Crystal; Space group; Theory; Remark; Volume per atom [A^3/atom]
CaPdAuZn; R3m; vdW-DF; -; 21.9
Cs₂RbRhF₆; R3̄; DFT (r2SCAN); doubtful; 19.8